{"formula": "Y2Pd5Ge2", "sg": "P4/mmm", "xc": "r²SCAN", "shear modulus G [GPa]": 47.6, "E [GPa]": 127, "Poisson's coefficient ν": 0.34, "D_calc [g/cm^3]": 8.92, "incompressibility K [GPa]": 130, "A_U": 0.33}
{"formula": "Ba3Th2NpN6", "sg": "No. 12", "xc": "HSE06", "computed bandgap [eV]": 0.00}